ωB97M-V//r2SCAN+rVV10 gives the reaction O-H* + HfCl4 → O-HfCl3* + HCl at a full inhibitor layer of octylphosphonic acid (bound by OctPO3H2 + OH* → PC8H17O3* + H* + H2O; 5.0 per nm²) on amorphous HfO2 film surface with an areal OH density of 6.7/nm² (A = 1.19 nm² per cell) (remark: not checked against measurements; a surface atom is drawn up, over an unknown barrier; from a constrained structure, not a true saddle; one patch of a glass that a learned potential made; the reference layer relaxed to a lower form) a ΔE‡ relative to the separated reactants of 4.76 eV, an activation energy from the adsorbed state of 5.16 eV and an inhibitor-induced shift in transition-state energy (inhibited minus uninhibited surface, each at its best site) of 6.36 eV.
r2SCAN+rVV10 gives the reaction [C4H9S]* + HfI4 → I* + [C4H9S]HfI3 at a full inhibitor layer of butanethiol (bound by BuSH → C4H9S* + ½ H2; 6.1 per nm²), less one molecule per cell, on bare W(110) slab (A = 1.48 nm² per cell) (remark: not checked against measurements; the reference layer relaxed to a lower form; the top may be a constrained point on the way into the layer) a ΔE‡ relative to the separated reactants of 1.74 eV.
r2SCAN+rVV10 predicts that the reaction [C4H9S]* + Ru(EtCp)(dmpd) → dmpd* + [C4H9S]Ru(EtCp) (Ru(EtCp)(dmpd) = (2,4-dimethylpentadienyl)(ethylcyclopentadienyl)ruthenium) at a full inhibitor layer of butanethiol (bound by BuSH → C4H9S* + ½ H2; 6.1 per nm²) on bare Cu(111) slab (A = 1.48 nm² per cell) (remark: not checked against measurements; a surface atom is drawn up, over an unknown barrier; an inhibitor lifts off the surface, over an unknown barrier; from a constrained structure, not a true saddle; its electronic state is in doubt) has a ΔE‡ relative to the separated reactants of 4.98 eV and an activation energy from the adsorbed state of 5.41 eV.